Compound	Case	Theory	Force pulling the Mg back (at 5.29 fs) [eV/Å]	Force pulling the Mg back (at 10.91 fs) [eV/Å]	Force pulling the Mg back (at 16.14 fs) [eV/Å]	Force pulling the Mg back (at 23.41 fs) [eV/Å]	Force pulling the Mg back (at 32.16 fs) [eV/Å]	Force pulling the Mg back (at 40.87 fs) [eV/Å]
initially bare MgO(100), then modified (O replaced by 2 F: 5.7 per nm²)	recoil ejection of Mg from the surface, kick along the outward normal to the Mg atom, which has 1 Mg-O and 4 Mg-F bonds to the surface and lies 0.16 Å below the highest atom, 1.41 nm² cell at 0 K, one trajectory after a recoil of 13.44 eV	r2SCAN molecular dynamics	3.10	4.95	4.77	3.99	2.82	2.06